DFT results

At the LDA level, Al₂Mg (space group Fd3̄m) (+1.5% biaxial strain in the (001) plane) shows a near-Fermi-level density of states (DOS, window half-width ≈ 0.2 eV) of 0.355 states/eV per atom.
According to PBEsol, ZrCe₃O₈ (space group C2/m) (+1.5% biaxial strain in the (100) plane) has a volume per atom of 13 Å3/atom.